* intermetallic NiFe, (101) thin film, about 10 Å thick, with Pt for the outermost Fe: DFT-PBEsol E_vac − E_F 5.4 eV
* intermetallic CoAg (P-6m2, No. 187), (11-20) face, 9.3 Å film: DFT (LDA) E_vac − E_F 4.4 eV
* titanium germanide (TiGe) (P63/mmc, No. 194), (0001) face, 12.7 Å film: DFT (r2SCAN) E_vac − E_F 4.6 eV
* NbWS2Se2 (Cm, No. 8), nanosheet, 2 layers: DFT (LDA) (remark: doubtful) E_vac − E_F 5.8 eV
* Ti2CN (R-3m, No. 166), (11-20) face, 9.0 Å film: DFT-PBEsol E_vac − E_F 3.7 eV
* ThPb (R-3m), (11-20) surface, 8.7 Å film: DFT-PBEsol E_vac − E_F 3.3 eV
* TaW6 (Fmmm), (010) surface, 9.0 Å film: DFT (r2SCAN) E_vac − E_F 4.9 eV
* Zr2Si (I4/mcm), (101) surface, 4.1 Å film: DFT-PBEsol E_vac − E_F 3.5 eV